First-principles data

magnesium oxide, complex formed by Na replacing Mg and Na replacing Mg (Na(Mg)–Na(Mg)), charge -1, spin 1/2, about C2v symmetry
functional: HSE06
remark: HSE06, which gave the structure, may spread the hole too far
total spin population on the Mg atoms: -0.02 electrons
total spin population on the Na atoms: 0.01 electrons
total spin population on the O atoms: 1.01 electrons